formula	system	functional	remark	thermochemical threshold energy at 0 K [eV]
gas-phase dissociative electron attachment e⁻ + Si(allyl)H3 → SiH3 + allyl⁻	-	ωB97M-V//ωB97X-D3(BJ)	not checked against measurements	2.61
gas-phase dissociative electron attachment e⁻ + Hdmpd → (CH3)2CCHC(CH2)2 + H⁻	parent molecule: 2,4-dimethyl-1,3-pentadiene	B2GP-PLYP-D3(BJ)//ωB97X-D3(BJ)	not checked against measurements	3.22
dissociative electron ionisation of an isolated TiCl(OH) molecule giving neutral Ti(OH), Cl⁺ and 2 outgoing electrons	-	B2GP-PLYP-D3(BJ)//ωB97X-D3(BJ)	not checked against measurements; a ground state's spin is unsure	18.15
gas-phase dissociative electron attachment e⁻ + Mo(CO)2(CNMe) → Mo(CO)2 + CNMe⁻ (as loosely held pieces)	CNMe: methyl isocyanide	PBE0-D3(BJ)//ωB97X-D3(BJ)	not checked against measurements; a ground state's spin is unsure	2.94
gas-phase ion-pair formation e⁻ + IrCp(PF3) → Ir(PF3)⁺ + Cp⁻ + e⁻	-	ωB97M-V//ωB97X-D3(BJ)	not checked against measurements; a ground state's spin is unsure	9.66
gas-phase ion-pair formation e⁻ + MeCH=NH → CH3CHN⁺ (rearranged) + H⁻ + e⁻	parent molecule: ethanimine	PBE0-D3(BJ)//ωB97X-D3(BJ)	not checked against measurements	9.63
H⁻ formation from gaseous ReH3 by electron-induced ion-pair dissociation, leaving ReH2⁺	-	CCSD(T)//ωB97X-D3(BJ)	not checked against measurements; a ground state's spin is unsure	9.42
H⁻ formation from gaseous CHClBr2 by electron-induced ion-pair dissociation, leaving CClBr2⁺	-	r2SCAN-D4//ωB97X-D3(BJ)	not checked against measurements	10.90